Simulation summary

[r²SCAN+rVV10] ZrP2S6 (space group R3): mean Bader charge (Zr) = 2.18 e, mean Bader charge (P) = 1.33 e, mean Bader charge (S) = -0.81 e